Calculated properties

HSE06 gives oxygen vacancy near the a-La2O3/a-HfO2 interface (2.3 Å into the amorphous HfO2 from interface 1, at a site bonded to 3 Hf) (remark: one site in one model; shallow levels aren't counted; a lower structure may be missing) a most stable defect charge state with the Fermi energy at the amorphous La2O3 valence-band edge of 2 e and a most stable charge state when EF lies at the CBM of a-La2O3 of 0.00 e.
HISS gives near-interfacial H_i defect in an a-La2O3/a-SiO2 stack (4.0 Å into the amorphous La2O3 from interface 1, bonded to 1 La + 1 O at charge +1, bonded to 3 La at charge -1) (remark: one site in one model; shallow levels aren't counted; includes a wider rearrangement of the stack) a most stable defect charge state with the Fermi energy at the amorphous La2O3 valence-band edge of 1 e and a most stable charge state when EF lies at the CBM of a-La2O3 of -1 e.